formula & symmetry & case & functional & remark & result \\
\hline
cyclo[CCCHCHCH]* to CHCHCHCC* over Al-terminated RuAl(100) & - & - & harmonic transition-state theory on RPBE//rev-vdW-DF2 & - & log10 kf(200 °C) in s⁻¹ -5.1; log10 kf(300 °C) in s⁻¹ -1.8; log10 kf(400 °C) in s⁻¹ 0.5; base-10 logarithm of the reverse reaction rate constant in s⁻¹ at 300 °C 9.4 \\
LaIrAs & I4_1md, No. 109 & r2SCAN-optimized geometry & HSE06 + Boltzmann transport with a constant relaxation time & the same calculation in r2SCAN missed its lab check on Hall coefficients for a constant mean free path; a component's sign depends on the scattering that is assumed & ordinary Hall effect (OHE) coefficient in a weak a-axis magnetic field at 295 K (negative for electrons) 2.26 ×10⁻¹⁰ m³/C; ordinary part of the weak-field Hall coefficient at 295 K for H//c (RH < 0 if electron-like) -0.315 ×10⁻¹⁰ m³/C; ordinary ⟨RH⟩ (295 K, B → 0, orientation average) 1.40 ×10⁻¹⁰ m³/C \\